SrAg₂ (Imma)
functional: linear response in PBEsol
λep: 0.17

LuRu (Pm-3m)
functional: linear response in PBEsol
λep: 0.40

tetragonal germanium phosphide (I4mm)
functional: linear response in PBEsol
λep: 0.33

A15 Mo3Ge (Pm-3n)
functional: linear response in PBEsol
λep: 0.45
measured: electron–phonon coupling constant 0.46 (A15, by McMillan's formula, disordered sample, residual resistivity about 45 uohm cm, mu*=0.1)

AuBi (P63/mmc)
functional: linear response in PBEsol
λep: 0.63

Zr₃Cd (P4/mmm)
functional: linear response in PBEsol
λep: 0.56

YCuSi (P63/mmc)
functional: linear response in PBEsol
λep: 0.33

NaPtGa₂ (Fm-3m)
functional: linear response in PBEsol
λep: 0.47

LaIr₂B₂C (I4/mmm)
functional: linear response in PBEsol
λep: 0.33

AlB3 (R-3m)
functional: linear response in PBEsol
λep: 0.67

B20 PtAl (P213)
functional: linear response in PBEsol
λep: 0.16

LaIn2 (Imma)
functional: linear response in PBEsol
λep: 0.43

ScHfSb (P4/nmm)
functional: linear response in PBEsol
λep: 0.40

SrPt₂B₂C (I4/mmm)
functional: linear response in PBEsol
λep: 0.22

NiAs-type titanium monoantimonide
functional: linear response in PBEsol
λep: 0.33

RaAu (Fm-3m)
functional: linear response in PBEsol
λep: 0.27